Relaxed structures from a DFT study of these cases:
- an O vacancy with added S near the interface of amorphous La2O3 on amorphous SiO2
- an O vacancy near the interface of amorphous La2O3 on amorphous SiO2

They can include metastable forms and reference structures, such as a clean host or a free molecule. Learned potentials proposed many of the starting structures, and made any amorphous part.

A periodic cell (La36O123SSi35, charge +4), relaxed in r2SCAN:
195
Lattice="11 0 0 0 11 0 0 0 26.0342" pbc="T T T"
Si 1.56 3.881 -0.001
O 5.926 8.157 0.239
O 4.84 5.806 0.294
O 1.031 8.153 0.346
La 1.5 0.813 0.391
La 8.898 2.959 0.635
O 7.586 10.978 0.58
O 2.921 3.292 0.743
La 10.564 6.285 0.717
O 10.144 0.478 0.782
O 0.316 3.494 0.984
O 3.152 10.361 1.015
La 2.964 7.195 1.348
O 6.235 3.243 1.457
O 8.893 5.005 2.078
La 7.481 9.015 2.238
O 5.544 10.633 2.293
O 1.117 6.075 2.498
La 6.51 5.298 2.642
O 9.722 8.541 2.711
O 8.903 2.1 2.816
O 1.533 0.95 2.992
La 2.506 4.04 3.083
La 6.702 1.498 3.167
O 4.163 5.661 3.18
La 10.301 0.02 3.315
O 2.83 8.391 3.35
La 3.4 10.618 3.338
O 6.571 7.53 3.817
La 9.677 3.999 4.058
O 8.076 10.488 4.127
La 0.324 7.516 4.203
O 7.178 3.883 4.4
O 3.623 2.74 4.654
La 4.281 7.313 4.934
O 1.053 4.172 5.033
O 10.42 1.716 5.075
O 9.5 6.344 5.339
O 0.083 9.659 5.339
O 6.24 1.248 5.495
La 1.67 1.854 5.611
La 7.941 8.427 5.699
O 3.161 10.685 5.811
La 5.48 3.507 6.044
O 1.991 7.367 6.038
La 8.515 1.132 6.209
O 4.363 5.555 6.526
O 5.67 8.406 6.591
La 2.059 5.23 7.045
La 1.61 9.456 7.003
La 5.223 10.755 7.092
O 7.816 10.342 7.36
La 9.197 5.455 7.487
O 9.226 2.901 7.712
O 6.868 4.742 7.733
O 2.013 2.727 7.829
O 8.19 7.533 7.969
O 5.533 2.042 8.125
O 0.298 5.77 8.406
La 5.878 6.68 8.357
O 0.19 10.607 8.738
O 3.477 10.686 8.832
O 3.473 6.667 8.934
La 10.926 2.068 9.283
La 7.412 3.018 9.271
La 9.096 9.577 9.282
La 3.572 1.984 9.418
O 8.826 1.24 10.149
S 2.637 7.209 10.124
O 8.76 4.955 10.21
La 1.697 9.966 10.6
La 10.971 5.817 10.66
O 1.879 1.213 10.827
O 0.56 3.628 10.817
O 6.087 6.701 10.839
O 10.648 8.428 10.766
O 3.517 8.111 11.147
O 6.279 2.78 11.429
O 3.726 3.74 11.399
O 8.102 9.73 11.433
La 6.015 8.781 11.803
La 7.656 5.362 12.205
La 8.076 1.062 12.306
Si 5.021 3.319 12.296
O 5.507 0.023 12.409
La 1.604 2.749 12.58
La 3.772 6.154 12.749
O 10.705 1.473 12.931
La 9.815 8.725 12.916
O 1.186 9.611 12.93
O 10.083 6.26 12.979
O 5.478 4.654 13.096
O 1.521 5.282 13.075
O 8.539 3.338 13.25
O 4.379 2.216 13.343
O 7.675 7.599 13.338
Si 4.725 0.644 13.669
O 5.241 7.685 13.881
O 3.253 10.998 13.942
Si 0.22 5.67 13.98
O 9.273 10.711 14.06
Si 1.882 10.166 14.272
Si 10.405 0.817 14.388
Si 6.686 7.768 14.636
Si 9.219 3.466 14.709
O 10.626 4.334 14.679
O 5.763 0.609 14.92
O 0.807 0.183 14.999
O 0.667 6.829 15.06
O 2.321 8.871 15.159
O 6.941 9.259 15.216
O 9.707 2.017 15.283
O 3.258 6.31 15.379
O 8.099 4.229 15.618
O 7.08 6.677 15.762
Si 2.031 7.402 15.753
Si 6.431 10.584 15.996
O 5.454 4.748 16.161
Si 7.03 5.176 16.39
Si 4.047 5.42 16.58
O 7.651 0.296 16.777
O 2.945 4.323 16.998
O 5.253 10.153 17.004
O 1.992 7.519 17.356
O 0.918 2.813 17.768
O 4.338 6.476 17.769
O 7.454 5.135 17.958
Si 8.201 1.107 18.066
O 9.809 1.305 18.072
O 7.472 2.552 18.172
Si 2.33 3.449 18.216
Si 3.221 7.461 18.435
O 3.436 2.322 18.561
Si 5.139 9.834 18.579
Si 10.663 2.507 18.753
O 3.865 8.879 18.773
O 9.67 3.799 18.869
Si 8.046 3.913 18.857
O 6.537 9.137 19.072
O 4.861 0.21 19.383
O 7.865 0.332 19.436
O 1.963 4.35 19.521
Si 3.768 1.317 19.785
O 2.687 6.841 19.797
Si 7.642 9.863 20.022
O 2.404 0.58 20.242
O 0.241 2.125 20.23
O 9.09 9.158 20.255
O 7.537 4.049 20.391
Si 2.485 5.452 20.572
O 4.378 2.22 20.996
Si 1.071 1.005 21.063
O 3.904 4.89 21.122
O 0.404 8.164 21.235
O 0.079 10.754 21.206
Si 10.311 9.354 21.328
O 6.875 10.018 21.434
O 1.498 5.848 21.809
Si 4.416 3.568 21.87
Si 7.454 3.804 21.97
Si 1.396 7.413 22.271
O 2.956 7.961 22.294
O 8.04 2.345 22.432
O 1.634 1.555 22.495
O 5.894 3.834 22.461
O 8.182 5.003 22.776
O 9.621 9.334 22.791
Si 6.401 9.972 22.926
O 3.509 3.356 23.215
O 4.856 9.565 23.21
Si 3.956 8.232 23.51
O 6.514 0.439 23.627
Si 2.499 2.153 23.716
Si 7.669 1.598 23.824
O 0.883 7.72 23.783
O 7.259 8.906 23.79
O 4.962 7.04 23.947
Si 8.852 8.651 23.995
Si 8.423 5.608 24.245
O 9.123 7.078 24.164
O 8.967 0.87 24.511
O 3.437 1.265 24.706
O 1.399 2.888 24.708
O 1.053 10.294 24.757
O 7.108 2.646 24.896
O 3.116 8.576 24.876
Si 1.418 8.773 24.94
O 7.004 5.855 25.053
O 9.384 4.765 25.192
Si 5.714 6.812 25.391
O 9.254 9.317 25.425
La 5.037 3.56 25.539
O 1.662 5.456 25.816
Si 9.008 10.884 25.842
La 5.034 10.493 25.942

A periodic cell (La36O123SSi35, charge +3, net moment 1 μB), relaxed in r2SCAN:
195
Lattice="11 0 0 0 11 0 0 0 26.0342" pbc="T T T"
Si 1.557 3.822 0.008
O 5.907 8.16 0.219
O 4.811 5.815 0.299
O 1.022 8.106 0.317
La 1.503 0.743 0.435
O 7.566 10.952 0.514
La 8.847 2.93 0.67
La 10.586 6.215 0.707
O 10.121 0.47 0.775
O 2.916 3.224 0.752
O 0.305 3.467 0.993
O 3.142 10.244 1.047
La 2.969 7.234 1.371
O 6.248 3.252 1.48
O 8.901 4.982 2.073
La 7.473 9.04 2.216
O 5.535 10.682 2.284
O 1.138 6.075 2.484
La 6.534 5.31 2.718
O 9.703 8.553 2.737
O 8.861 2.092 2.849
O 1.556 0.885 2.992
La 2.558 4.038 3.074
O 4.177 5.664 3.22
La 10.276 0.025 3.336
La 6.658 1.513 3.288
O 2.82 8.362 3.397
La 3.425 10.574 3.394
O 6.575 7.535 3.774
La 9.722 3.998 4.053
O 8.03 10.512 4.067
La 0.341 7.533 4.196
O 7.171 3.921 4.479
O 3.675 2.736 4.639
O 1.087 4.159 4.975
La 4.255 7.284 5.017
O 10.47 1.739 5.073
O 9.564 6.258 5.267
O 10.998 9.65 5.31
O 6.301 1.297 5.621
La 1.735 1.805 5.594
La 7.986 8.443 5.632
O 3.132 10.672 5.846
O 1.968 7.396 6.1
La 8.553 1.168 6.238
La 5.473 3.508 6.165
O 5.704 8.389 6.511
O 4.247 5.569 6.682
La 1.948 5.167 6.968
La 1.537 9.519 7.028
O 7.916 10.295 7.221
La 9.135 5.417 7.432
La 5.36 10.581 7.421
O 9.157 2.923 7.749
O 1.977 2.734 7.788
O 6.833 4.794 7.792
O 8.244 7.505 7.87
O 5.505 2.034 8.247
O 0.238 5.704 8.37
La 5.96 6.887 8.487
O 0.058 10.655 8.731
O 3.308 10.697 8.857
La 10.84 2.071 9.301
O 6.265 9.151 9.348
La 8.842 9.541 9.282
La 3.481 1.972 9.422
La 7.34 3.093 9.355
S 2.939 7.582 9.384
O 8.744 1.335 10.194
O 8.694 5.108 10.261
La 10.924 5.905 10.614
La 1.513 9.981 10.584
O 1.784 1.234 10.839
O 0.499 3.681 10.801
O 10.593 8.402 10.752
O 3.178 8.025 10.905
O 5.789 6.57 11.027
O 3.741 3.735 11.394
O 6.3 2.807 11.535
La 6.03 8.922 11.592
O 8.189 9.816 11.576
La 7.618 5.37 12.291
O 5.507 0.075 12.406
La 8.072 1.087 12.376
Si 4.996 3.314 12.35
La 1.556 2.83 12.557
La 3.913 6.219 12.632
O 1.554 5.402 12.937
O 10.721 1.469 12.963
O 10.075 6.281 12.985
La 9.785 8.748 12.963
O 1.183 9.599 12.956
O 5.44 4.618 13.205
O 8.586 3.365 13.269
O 7.653 7.605 13.303
O 4.31 2.207 13.364
Si 4.718 0.649 13.677
Si 0.279 5.705 13.906
O 5.2 7.731 13.875
O 3.289 10.941 13.972
O 9.303 10.729 14.159
Si 1.899 10.147 14.29
Si 10.445 0.83 14.431
O 10.759 4.309 14.57
Si 6.655 7.81 14.582
Si 9.313 3.504 14.7
O 5.788 0.648 14.911
O 0.852 0.189 15.027
O 0.712 6.799 15.051
O 2.333 8.853 15.184
O 6.955 9.286 15.191
O 9.774 2.064 15.318
O 3.307 6.278 15.371
O 8.231 4.337 15.607
O 7.062 6.716 15.724
Si 2.079 7.363 15.739
Si 6.451 10.607 15.973
O 5.531 4.724 16.166
Si 7.092 5.223 16.366
Si 4.105 5.383 16.55
O 7.666 0.313 16.774
O 3.013 4.265 16.965
O 5.271 10.18 16.983
O 2.027 7.456 17.349
O 0.945 2.792 17.751
O 4.378 6.42 17.766
O 7.517 5.168 17.941
Si 8.214 1.12 18.063
O 9.826 1.297 18.091
O 7.506 2.577 18.155
Si 2.361 3.43 18.187
Si 3.263 7.416 18.414
Si 5.156 9.822 18.546
O 3.445 2.297 18.578
Si 10.694 2.503 18.747
O 3.9 8.845 18.723
Si 8.087 3.936 18.84
O 9.71 3.803 18.862
O 6.562 9.136 19.035
O 4.861 0.176 19.383
O 7.854 0.349 19.433
O 1.976 4.364 19.465
Si 3.768 1.279 19.791
O 2.752 6.827 19.8
Si 7.648 9.867 20.001
O 2.404 0.537 20.239
O 0.279 2.127 20.225
O 9.102 9.17 20.221
O 7.573 4.063 20.376
Si 2.49 5.434 20.55
O 4.373 2.168 21.015
Si 1.081 0.99 21.064
O 3.869 4.829 21.143
O 0.423 8.174 21.198
O 0.062 10.761 21.212
Si 10.313 9.347 21.308
O 6.88 9.984 21.415
O 1.481 5.842 21.766
Si 4.41 3.518 21.887
Si 7.458 3.804 21.953
Si 1.399 7.406 22.238
O 2.961 7.941 22.274
O 8.044 2.349 22.422
O 5.896 3.821 22.426
O 1.656 1.522 22.495
O 8.165 5.006 22.774
O 9.617 9.284 22.763
Si 6.404 9.956 22.91
O 4.858 9.547 23.187
O 3.537 3.288 23.252
Si 3.957 8.218 23.494
O 6.519 0.43 23.589
Si 2.508 2.092 23.741
O 0.876 7.704 23.747
Si 7.665 1.592 23.809
O 7.262 8.892 23.777
O 4.96 7.025 23.935
Si 8.852 8.627 23.986
O 9.111 7.053 24.183
Si 8.402 5.586 24.255
O 8.97 0.864 24.482
O 3.428 1.186 24.729
O 1.399 2.819 24.724
O 3.105 8.558 24.85
O 1.042 10.266 24.759
O 7.086 2.625 24.887
Si 1.41 8.743 24.92
O 6.98 5.836 25.058
O 9.355 4.723 25.191
Si 5.694 6.805 25.391
O 9.271 9.312 25.398
La 5.046 3.563 25.595
O 1.674 5.392 25.804
Si 9.004 10.875 25.812
La 5.023 10.493 25.955

A periodic cell (La36O123SSi35, charge +3, net moment 1 μB), relaxed in r2SCAN:
195
Lattice="11 0 0 0 11 0 0 0 26.0342" pbc="T T T"
O 5.921 8.16 0.211
O 4.848 5.792 0.279
La 1.473 0.864 0.389
O 1.048 8.173 0.366
O 7.559 10.969 0.596
La 8.885 2.985 0.691
O 2.895 3.37 0.729
O 10.125 0.451 0.822
La 10.444 6.423 0.83
O 0.311 3.39 0.977
O 3.111 10.444 1.035
La 2.913 7.048 1.355
O 6.177 3.169 1.478
O 8.826 4.957 2.135
La 7.469 8.941 2.2
O 5.499 10.577 2.313
O 1.053 6.023 2.526
O 9.684 8.226 2.538
La 6.418 5.236 2.678
O 8.868 2.093 2.878
O 1.574 1.054 3.053
La 2.372 3.92 3.11
La 6.675 1.418 3.201
O 4.072 5.551 3.197
La 10.304 0.074 3.343
O 2.818 8.303 3.327
La 3.356 10.519 3.369
O 6.501 7.461 3.75
O 8.098 10.393 4.025
La 9.571 4.017 4.157
La 0.302 7.488 4.231
O 7.085 3.874 4.469
O 3.496 2.854 4.855
O 0.894 4.155 5.007
La 4.201 7.21 4.962
O 10.39 1.662 5.115
O 0.266 9.691 5.162
O 9.427 6.385 5.429
O 6.209 1.214 5.511
La 1.65 1.717 5.663
La 7.851 8.373 5.663
O 3.182 10.634 5.838
O 1.95 7.324 6.042
La 5.416 3.478 6.148
La 8.461 1.185 6.242
O 5.612 8.336 6.478
O 4.217 5.542 6.734
La 1.905 5.102 6.946
La 1.625 9.432 7.037
O 7.954 10.274 7.177
La 5.287 10.6 7.276
La 9.08 5.479 7.627
O 9.164 2.969 7.721
O 1.927 2.689 7.831
O 6.764 4.77 7.838
O 8.031 7.55 8.052
O 5.547 1.982 8.181
O 0.254 5.758 8.362
La 5.712 6.752 8.486
O 0.152 10.624 8.679
O 3.388 10.699 8.785
O 6.345 9.092 9.239
La 10.891 2.056 9.304
La 7.358 3.036 9.335
La 8.956 9.642 9.319
La 3.514 1.955 9.412
S 2.901 7.287 9.803
O 8.775 1.228 10.12
O 8.798 5.019 10.203
La 0.113 5.907 10.629
La 1.662 9.895 10.59
O 10.628 8.433 10.739
O 1.853 1.18 10.828
O 0.612 3.654 10.772
O 5.896 6.521 10.973
O 3.503 8.223 11.096
O 3.799 3.689 11.373
O 6.351 2.763 11.508
La 6.048 8.842 11.608
O 8.206 9.803 11.561
La 7.696 5.354 12.219
Si 5.062 3.299 12.334
O 5.562 0.029 12.394
La 8.099 1.055 12.361
La 1.628 2.78 12.55
La 3.916 6.195 12.531
O 10.738 1.488 12.932
O 10.138 6.269 12.94
La 9.827 8.734 12.942
O 1.195 9.609 12.939
O 1.588 5.335 12.961
O 5.507 4.62 13.149
O 8.599 3.349 13.262
O 7.697 7.584 13.28
O 4.39 2.19 13.354
Si 4.766 0.622 13.655
O 5.249 7.728 13.816
Si 0.306 5.686 13.905
O 3.314 10.949 13.925
O 9.339 10.728 14.126
Si 1.926 10.16 14.263
Si 10.472 0.839 14.4
O 10.741 4.329 14.601
Si 6.689 7.783 14.556
Si 9.313 3.495 14.698
O 5.818 0.606 14.901
O 0.889 0.219 14.991
O 0.741 6.816 15.017
O 2.356 8.878 15.169
O 6.996 9.255 15.182
O 9.796 2.055 15.3
O 3.335 6.308 15.355
O 8.217 4.293 15.616
O 7.084 6.691 15.7
Si 2.104 7.384 15.714
Si 6.494 10.577 15.965
O 5.524 4.73 16.168
Si 7.091 5.205 16.36
Si 4.112 5.419 16.547
O 7.708 0.306 16.749
O 3.004 4.323 16.976
O 5.331 10.155 16.994
O 2.038 7.486 17.325
O 0.959 2.831 17.753
O 4.39 6.463 17.758
O 7.51 5.164 17.939
Si 8.241 1.125 18.038
O 9.851 1.316 18.071
O 7.521 2.576 18.142
Si 2.37 3.475 18.196
Si 3.266 7.454 18.4
O 3.461 2.341 18.566
Si 5.17 9.841 18.562
Si 10.705 2.526 18.736
O 3.895 8.885 18.721
O 9.716 3.82 18.848
Si 8.092 3.935 18.835
O 6.551 9.148 19.111
O 4.875 0.217 19.363
O 7.884 0.355 19.407
O 1.991 4.388 19.493
Si 3.791 1.327 19.779
O 2.738 6.869 19.784
Si 7.651 9.907 20.038
O 2.429 0.59 20.244
O 0.279 2.15 20.217
O 9.092 9.194 20.287
O 7.598 4.047 20.382
Si 2.516 5.482 20.553
O 4.406 2.224 20.994
Si 1.097 1.028 21.058
O 3.926 4.899 21.105
O 0.408 8.189 21.245
O 0.097 10.783 21.208
Si 10.324 9.386 21.347
O 6.889 10.121 21.447
O 1.528 5.881 21.791
Si 4.445 3.582 21.856
Si 7.493 3.8 21.963
Si 1.411 7.441 22.275
O 2.964 8.004 22.29
O 8.052 2.333 22.439
O 5.927 3.852 22.43
O 1.654 1.583 22.488
O 8.233 4.977 22.791
O 9.65 9.376 22.817
Si 6.407 10.014 22.936
O 3.537 3.379 23.202
O 4.865 9.591 23.206
Si 3.96 8.265 23.512
O 6.513 0.466 23.672
Si 2.505 2.198 23.712
O 0.908 7.745 23.79
O 7.269 8.921 23.758
Si 7.68 1.618 23.85
O 4.943 7.052 23.937
Si 8.856 8.665 23.991
O 9.129 7.091 24.13
Si 8.439 5.617 24.254
O 8.967 0.875 24.544
O 3.428 1.315 24.72
O 1.397 2.946 24.677
O 1.05 10.312 24.774
O 7.134 2.69 24.904
O 3.131 8.617 24.884
O 7.002 5.878 25.018
Si 1.43 8.793 24.962
O 9.372 4.813 25.26
Si 5.707 6.811 25.373
O 9.23 9.315 25.438
La 5.022 3.524 25.56
O 1.548 5.492 25.847
Si 8.986 10.882 25.87
Si 1.506 3.915 26.029
La 5.001 10.484 25.981

A periodic cell (La36O123SSi35, charge +3, net moment 1 μB), relaxed in r2SCAN:
195
Lattice="11 0 0 0 11 0 0 0 26.0342" pbc="T T T"
Si 1.569 3.827 0.015
O 5.911 8.179 0.219
O 4.815 5.835 0.313
O 1.015 8.11 0.319
La 1.502 0.745 0.435
O 7.562 10.976 0.509
La 8.838 2.942 0.671
La 10.6 6.2 0.693
O 10.117 0.487 0.774
O 2.922 3.226 0.763
O 0.305 3.494 0.994
O 3.142 10.244 1.052
La 2.97 7.264 1.375
O 6.261 3.278 1.478
O 8.909 5.003 2.067
La 7.476 9.079 2.216
O 5.532 10.716 2.288
O 1.139 6.093 2.493
La 6.545 5.338 2.718
O 9.696 8.613 2.782
O 8.861 2.123 2.852
O 1.555 0.909 2.977
La 2.567 4.062 3.089
O 4.188 5.681 3.233
La 10.284 0.058 3.339
La 6.655 1.545 3.297
O 2.824 8.388 3.399
La 3.422 10.611 3.401
O 6.577 7.562 3.76
La 9.74 4.032 4.049
O 8.028 10.552 4.076
La 0.354 7.567 4.2
O 7.176 3.952 4.484
O 3.692 2.724 4.617
O 1.131 4.191 5.021
La 4.255 7.308 5.011
O 10.478 1.796 5.067
O 9.563 6.287 5.252
O 0.078 9.721 5.304
O 6.315 1.33 5.636
La 1.734 1.853 5.609
La 7.988 8.46 5.611
O 3.179 10.688 5.864
O 1.962 7.414 6.09
La 8.565 1.187 6.232
La 5.472 3.53 6.165
O 5.72 8.418 6.483
O 4.272 5.618 6.707
La 1.969 5.233 7.05
La 1.59 9.538 7.031
O 7.926 10.31 7.214
La 9.122 5.424 7.417
La 5.373 10.601 7.411
O 1.982 2.756 7.806
O 9.149 2.932 7.75
O 6.824 4.792 7.783
O 8.236 7.522 7.853
O 5.487 2.041 8.251
O 0.187 5.7 8.365
La 5.961 6.904 8.438
O 0.052 10.676 8.739
O 3.258 10.659 8.875
La 10.828 2.107 9.296
O 6.253 9.184 9.333
La 8.853 9.545 9.261
La 3.479 1.974 9.427
La 7.333 3.105 9.357
S 3.303 7.829 9.775
O 8.744 1.343 10.19
O 2.607 6.465 10.227
O 8.661 5.092 10.272
La 0.012 5.907 10.62
La 1.471 10.041 10.583
O 10.621 8.406 10.734
O 1.775 1.253 10.844
O 0.469 3.665 10.839
O 5.731 6.592 10.982
O 3.741 3.668 11.399
O 6.323 2.81 11.557
La 6.069 8.932 11.595
O 8.22 9.811 11.563
La 7.642 5.345 12.285
O 5.514 0.076 12.393
La 8.095 1.086 12.368
Si 5.005 3.297 12.362
La 3.877 6.193 12.534
La 1.551 2.82 12.581
O 10.72 1.418 12.947
O 1.245 9.546 12.943
O 1.558 5.343 12.988
O 10.093 6.262 12.986
La 9.8 8.723 12.954
O 5.416 4.638 13.175
O 8.61 3.356 13.269
O 7.659 7.598 13.279
O 4.346 2.203 13.403
Si 4.743 0.637 13.681
O 5.196 7.732 13.813
Si 0.278 5.684 13.931
O 3.312 10.93 13.976
O 9.311 10.687 14.164
Si 1.93 10.12 14.286
Si 10.45 0.792 14.423
Si 6.638 7.782 14.549
O 10.743 4.306 14.619
Si 9.312 3.478 14.714
O 5.825 0.616 14.901
O 0.866 0.158 15.004
O 0.714 6.802 15.052
O 2.355 8.843 15.201
O 6.949 9.24 15.202
O 9.784 2.03 15.304
O 3.312 6.268 15.368
O 8.206 4.279 15.616
O 7.04 6.662 15.671
Si 2.089 7.349 15.74
Si 6.466 10.574 15.974
O 5.513 4.685 16.166
Si 7.07 5.186 16.353
Si 4.094 5.363 16.544
O 7.681 0.281 16.778
O 2.993 4.253 16.957
O 5.275 10.177 16.982
O 2.027 7.434 17.351
O 0.939 2.777 17.756
O 4.375 6.394 17.765
O 7.502 5.155 17.927
Si 8.212 1.105 18.065
O 9.823 1.286 18.098
O 7.502 2.562 18.151
Si 2.351 3.426 18.189
Si 3.267 7.398 18.412
Si 5.153 9.814 18.544
O 3.441 2.302 18.591
O 3.902 8.83 18.71
Si 10.686 2.495 18.752
Si 8.077 3.926 18.83
O 9.701 3.795 18.854
O 6.558 9.129 19.037
O 4.849 0.166 19.381
O 7.847 0.343 19.438
O 1.959 4.369 19.458
Si 3.763 1.274 19.796
O 2.759 6.823 19.806
Si 7.642 9.86 20.005
O 2.395 0.539 20.245
O 0.27 2.129 20.233
O 9.097 9.166 20.228
O 7.567 4.061 20.367
Si 2.482 5.43 20.549
O 4.376 2.154 21.024
Si 1.074 0.992 21.07
O 3.856 4.811 21.138
O 0.419 8.175 21.202
O 0.055 10.762 21.217
Si 10.309 9.348 21.313
O 6.869 9.977 21.416
O 1.476 5.843 21.767
Si 4.408 3.51 21.887
Si 7.454 3.813 21.947
Si 1.397 7.406 22.24
O 2.958 7.944 22.279
O 8.042 2.361 22.421
O 5.893 3.828 22.42
O 1.65 1.526 22.5
O 8.156 5.02 22.767
O 9.614 9.287 22.769
Si 6.399 9.959 22.912
O 4.853 9.554 23.194
O 3.541 3.283 23.257
Si 3.952 8.224 23.5
O 6.518 0.435 23.584
Si 2.507 2.091 23.746
Si 7.66 1.601 23.806
O 0.872 7.702 23.75
O 7.257 8.896 23.78
O 4.955 7.033 23.942
Si 8.847 8.634 23.993
O 9.107 7.061 24.191
Si 8.395 5.593 24.252
O 8.968 0.877 24.478
O 3.423 1.179 24.732
O 1.405 2.822 24.732
O 1.032 10.267 24.759
O 7.076 2.631 24.885
O 3.098 8.563 24.853
Si 1.403 8.746 24.92
O 6.975 5.844 25.059
O 9.348 4.723 25.18
Si 5.695 6.821 25.397
O 9.263 9.325 25.403
La 5.048 3.585 25.602
O 1.696 5.396 25.804
Si 9.001 10.892 25.809
La 5.02 10.511 25.957

A periodic cell (La36O123SSi35, charge +3, net moment 1 μB), relaxed in r2SCAN:
195
Lattice="11 0 0 0 11 0 0 0 26.0342" pbc="T T T"
O 4.812 5.801 0.247
O 5.876 8.171 0.244
La 1.46 0.894 0.369
O 1.013 8.232 0.356
O 7.554 10.947 0.575
La 8.883 3.003 0.664
O 2.87 3.38 0.7
O 10.116 0.475 0.791
La 10.438 6.457 0.812
O 0.292 3.429 0.962
O 3.131 10.488 0.992
La 2.904 7.147 1.33
O 6.142 3.207 1.468
O 8.823 4.985 2.11
La 7.431 8.989 2.259
O 5.504 10.63 2.317
O 1.037 6.091 2.502
O 9.66 8.314 2.537
La 6.426 5.279 2.639
O 8.828 2.093 2.819
O 1.483 0.993 2.966
La 2.433 4.025 3.057
O 4.069 5.683 3.104
La 6.652 1.497 3.221
La 10.265 0.051 3.293
O 2.771 8.414 3.296
La 3.338 10.625 3.319
O 6.518 7.49 3.813
La 9.583 4.007 4.119
O 8.053 10.432 4.1
La 0.243 7.504 4.224
O 7.061 3.886 4.39
O 3.586 2.759 4.639
La 4.227 7.334 4.888
O 10.367 1.715 5.036
O 0.974 4.163 4.966
O 10.985 9.663 5.231
O 9.447 6.283 5.391
O 6.285 1.268 5.592
La 1.613 1.838 5.581
La 7.849 8.345 5.76
O 3.113 10.751 5.789
O 1.953 7.376 6
La 5.415 3.486 6.067
La 8.533 0.982 6.238
O 4.309 5.58 6.407
O 5.614 8.385 6.572
La 1.969 5.222 6.937
La 1.585 9.467 7.003
La 5.094 10.725 7.205
O 7.786 10.255 7.451
La 9.134 5.388 7.611
O 1.832 2.735 7.748
O 9.157 2.789 7.716
O 6.769 4.685 7.813
O 8.088 7.44 7.968
O 5.289 2.018 8.235
O 0.275 5.813 8.351
La 5.739 6.645 8.356
O 3.347 9.99 8.593
O 0.164 10.633 8.688
O 3.5 5.169 9.089
La 7.32 2.878 9.247
La 10.877 1.979 9.305
La 9.169 9.46 9.293
La 3.382 2.637 9.488
S 3.122 6.54 9.906
O 8.802 1.22 10.168
O 9.009 4.778 10.157
O 1.04 3.51 10.645
La 0.222 5.703 10.625
La 2.041 9.777 10.579
O 6.327 6.713 10.725
O 10.857 8.31 10.691
O 2.289 1.088 10.841
O 8.265 9.682 11.43
O 6.395 2.881 11.475
O 3.674 8.141 11.518
O 3.829 3.813 11.635
La 6.064 8.716 11.826
La 7.81 5.344 12.099
La 8.136 1.024 12.325
O 5.7 0.044 12.393
Si 5.189 3.397 12.432
La 1.823 2.587 12.61
O 10.775 1.544 12.842
La 3.801 6.21 12.845
La 9.971 8.686 12.842
O 10.22 6.21 12.875
O 1.276 9.662 12.906
O 5.665 4.75 13.171
O 1.568 5.099 13.17
O 8.604 3.355 13.272
O 7.819 7.56 13.341
O 4.612 2.229 13.448
Si 4.9 0.63 13.656
O 3.409 0.001 13.883
Si 0.267 5.637 13.984
O 5.387 7.683 13.952
O 9.457 10.696 14.016
Si 2.007 10.219 14.218
Si 10.529 0.863 14.306
Si 6.851 7.714 14.65
Si 9.234 3.469 14.748
O 10.532 4.478 14.834
O 0.993 0.342 14.889
O 5.919 0.51 14.914
O 0.739 6.896 14.964
O 9.823 2.022 15.239
O 2.371 8.951 15.177
O 7.133 9.178 15.306
O 3.291 6.382 15.412
O 8.046 4.051 15.704
Si 2.057 7.473 15.738
O 7.233 6.591 15.75
Si 6.551 10.504 16.018
O 5.451 4.789 16.197
Si 7.053 5.121 16.404
Si 4.061 5.483 16.609
O 7.724 0.268 16.82
O 2.942 4.396 17.016
O 5.329 10.103 16.992
O 1.984 7.578 17.345
O 0.92 2.873 17.771
O 4.338 6.537 17.802
O 7.449 5.121 17.983
Si 8.238 1.108 18.098
O 9.841 1.33 18.086
O 7.485 2.537 18.219
Si 2.331 3.506 18.221
Si 3.204 7.521 18.436
O 3.432 2.369 18.545
Si 5.152 9.858 18.573
Si 10.679 2.543 18.762
O 3.85 8.941 18.776
O 9.672 3.818 18.899
Si 8.047 3.911 18.885
O 6.528 9.156 19.118
O 4.88 0.265 19.329
O 7.909 0.338 19.47
O 1.969 4.391 19.539
Si 3.784 1.361 19.761
O 2.657 6.897 19.793
Si 7.643 9.879 20.056
O 2.433 0.612 20.235
O 0.269 2.154 20.23
O 9.08 9.152 20.279
O 7.537 4.06 20.417
Si 2.498 5.505 20.574
O 4.397 2.272 20.965
Si 1.091 1.022 21.053
O 3.936 4.952 21.088
O 0.391 8.176 21.247
O 0.098 10.766 21.166
Si 10.313 9.378 21.333
O 6.873 10.074 21.459
Si 4.419 3.62 21.845
O 1.524 5.883 21.827
Si 7.452 3.814 21.995
Si 1.395 7.448 22.288
O 2.947 8.015 22.296
O 8.028 2.349 22.445
O 1.632 1.569 22.488
O 5.887 3.86 22.473
O 8.193 4.997 22.804
O 9.624 9.402 22.795
Si 6.389 10.018 22.948
O 3.47 3.425 23.158
O 4.844 9.609 23.216
Si 3.944 8.279 23.517
O 6.486 0.482 23.655
Si 2.477 2.226 23.695
Si 7.66 1.622 23.849
O 0.88 7.769 23.792
O 7.256 8.951 23.798
O 4.948 7.08 23.931
Si 8.851 8.685 23.981
O 9.121 7.111 24.093
Si 8.426 5.647 24.256
O 8.947 0.871 24.523
O 3.429 1.369 24.695
O 1.364 2.972 24.658
O 1.054 10.349 24.734
O 7.117 2.688 24.909
O 3.107 8.619 24.885
Si 1.409 8.83 24.948
O 7.006 5.923 25.046
O 9.371 4.842 25.246
Si 5.688 6.833 25.38
O 9.26 9.322 25.419
La 4.994 3.541 25.539
O 1.539 5.523 25.836
Si 8.982 10.881 25.853
Si 1.484 3.945 26.008
La 5.026 10.518 25.969
